| Crystal | Symmetry | System | Theory | Remark | Hole mass (harmonic mean over directions) [m_e] |
|---|---|---|---|---|---|
| β-WO<sub>3</sub> | Pbcn | -2% biaxial strain in the (001) plane | HSEsol | doubtful | 1.537 |
| ordered Si<sub>0.375</sub>Ge<sub>0.625</sub>O<sub>2</sub> | P1 | at 6 GPa | PBEsol+D3 | - | 3.572 |